Within r2SCAN meta-GGA, H interstitial (H_i) near the interface, m-ZrO2(001) on a-SiO2 (site in a-SiO2 at 6.8 Å from interface no. 2, bound to 1 O in the +1 state and to 1 Si in the -1 state) (remark: one site in one model; shallow levels aren't counted; its depth differs with its charge) is found to have a stable charge with the Fermi level at the VBM of monoclinic ZrO2 of 1 e and a stable charge with the Fermi level at the CBM of monoclinic ZrO2 of -1 e.